DFT results

[DFT (LDA)] trigonal LiSrCuF6 (space group P312): lowest ω_opt(Γ) (< 0 if imaginary) = 54.44 cm-1
[PET-MAD-S 1.6 (machine-learned potential)] HfRuTi2N2 (space group Pm): lowest ω_opt(Γ) (< 0 if imaginary) = 109.5 cm-1
[DFT-HSE06] cubic Co2GaGe (space group Fm-3m): lowest ω_opt(Γ) (< 0 if imaginary) = 202.1 cm-1
[DFT-PBEsol] tetragonal AuSn2In (space group I-4m2): lowest ω_opt(Γ) (< 0 if imaginary) = 28.51 cm-1
[MACE-MPA-0 (machine-learned potential)] tetragonal ZrAu2 (space group I4/mmm), in the NbAu2 lattice: lowest ω_opt(Γ) (< 0 if imaginary) = 72.33 cm-1
[DFT-PBEsol] rhombohedral HgZnSSe (space group R3m): lowest ω_opt(Γ) (< 0 if imaginary) = 35.73 cm-1, lattice thermal conductivity at 300 K, averaged over x, y and z = 2.983 W/m·K, lattice thermal conductivity perpendicular to the c axis at 300 K = 3.405 W/m·K, lattice thermal conductivity in the c direction at 300 K = 2.138 W/m·K, κl,avg (300 K, no isotope scattering) = 3.019 W/m·K
[DFT-r2SCAN] orthorhombic TaNb3AsP3 (space group Pmm2): lowest ω_opt(Γ) (< 0 if imaginary) = 84.35 cm-1
[DFT-r2SCAN] tetragonal Rb2RuO2Cl4 (space group I4/mmm), in the Cs2RuO2Cl4 lattice (remark: doubtful: two programs disagree under PBEsol): lowest ω_opt(Γ) (< 0 if imaginary) = -121.5 cm-1
[DFT-r2SCAN] In2Ga5As6Sb (space group R3m): lowest ω_opt(Γ) (< 0 if imaginary) = 29.12 cm-1
[DFT-PBEsol] monoclinic TlSbF6 (space group C2/m), under biaxial strain of -0.5% in the (001) plane: lowest ω_opt(Γ) (< 0 if imaginary) = 24.39 cm-1, mean clamped-ion dielectric constant = 2.269, mean long-wavelength refractive index = 1.506
[DFT-PBEsol] tetragonal RbKCa2As2 (space group P4mm): lowest ω_opt(Γ) (< 0 if imaginary) = 46.47 cm-1, mean clamped-ion dielectric constant = 5.959, mean long-wavelength refractive index = 2.441
[DFT-r2SCAN] trigonal Zr2N2Se (space group P-3m1): lowest ω_opt(Γ) (< 0 if imaginary) = 126.7 cm-1, lattice thermal conductivity at 300 K, averaged over x, y and z = 16.37 W/m·K, lattice thermal conductivity perpendicular to the c axis at 300 K = 18.98 W/m·K, lattice thermal conductivity in the c direction at 300 K = 11.15 W/m·K, κl,avg (300 K, no isotope scattering) = 17.72 W/m·K